First-principles data

[rMS-RPBEl] tetragonal Al₂CS in I4̄2d: conduction-band effective mass = 0.32 m_0
[PET-OMat-S (machine-learned potential)] YTiF6 in Fm-3m: bulk modulus = 83 GPa